Computed values

ThLi2Te3 [Fddd, no. 70], (102) face by DFT-r2SCAN -> surface energy 0.36 J m-2
Al2Ga4AuAg2Li3O12 [C2/m, no. 12], (001) face by DFT-r2SCAN -> surface energy 1.13 J m-2
Ti3GaN3 [P4/nmm, no. 129], (001) face by DFT-r2SCAN -> surface energy 0.25 J m-2
In3Sc5Mg4S16 [P2, no. 3], (001) face by r2SCAN+rVV10 -> surface energy 0.70 J m-2
Ta4Ti6Hg4O25 [P-1, no. 2], (100) face by DFT-r2SCAN -> surface energy 0.50 J m-2
Pd4LaBaGe2Si2 [P4/mmm, no. 123], (112) face by DFT-r2SCAN -> surface energy 0.97 J m-2
La6Cu5Sb8 [I-4], (103) surface by DFT-r2SCAN -> surface energy 0.88 J m-2
La2O6 [R-3c, no. 167], (0001) face by DFT-r2SCAN -> surface energy 0.89 J m-2